DFT-PBEsol gives neutral Li on the Pb site in cubic Li3Pb in Fm-3m (32 atoms per supercell) an average nearest-neighbor outward relaxation at the defect site of 0.100 Å and a greatest distance moved by any host atom of 0.116 Å.
DFT-PBE gives a neutral vacancy on the O sublattice (next to 6 Mg) in cubic Mg3ZnO4 in Pm-3m (32 atoms per supercell) an average nearest-neighbor outward relaxation at the defect site of 0.019 Å and a greatest distance moved by any host atom of 0.019 Å.
DFT-PBEsol predicts that neutral Ga on the In site (next to 4 As) in monoclinic InGa3As2P2 in Pm (32 atoms per supercell) has an average nearest-neighbor outward relaxation at the defect site of -0.136 Å and a greatest distance moved by any host atom of 0.156 Å.
DFT-PBEsol gives a neutral vacancy on the Cr sublattice in tetragonal CrN in I4/mmm (32 atoms per supercell) an average nearest-neighbor outward relaxation at the defect site of 0.052 Å and a greatest distance moved by any host atom of 0.105 Å.